Calculated properties

We ran PBE0 on MgGeTe$_{3}$ (Pm) (+2.4% equibiaxial strain in (001)) and found that its theoretical minimum vertical band gap is 1.579 eV.